BaZrSe3 (C2221); r²SCAN+rVV10; volume-normalised absorption cross-section of a small spherical particle in water over 400–700 nm: 8.6 μm²/μm³; volume-normalised absorption cross-section of a small spherical particle in water over 700–1350 nm: 4.2 μm²/μm³
C2H6ONCl (#11); r²SCAN+rVV10; G-modulus: 6.5 GPa; tensile modulus: 17.3 GPa; transverse contraction ratio: 0.34; crystallographic density Dx: 1.49 g/cm3; bulk modulus (K): 14.1 GPa; universal anisotropic index: 4.7